Task: estimate the PET-OMAD-S (machine-learned potential) result for Sn₃Pb₆Si (space group R3m, rhombohedral) (remark: without LO-TO splitting).
Answer: highest optical phonon frequency at Γ 263 cm-1

Q: What does PET-OMat-S (machine-learned potential) give for Sc₅Al₂N₇ (space group R-3m, rhombohedral) (remark: without LO-TO splitting)?
A: The highest optical phonon frequency at Γ is 686 cm-1.

Task: estimate the LDA result for MgCdSeTe (space group Pmm2) (on the lattice of MgZnSeTe) (remark: without LO-TO splitting).
Answer: highest optical phonon frequency at Γ 334 cm-1

Q: What does PET-OMat-S (machine-learned potential) give for ZrCo3Si4 (space group Pmm2) (remark: without LO-TO splitting)?
A: The highest optical phonon frequency at Γ is 466 cm-1.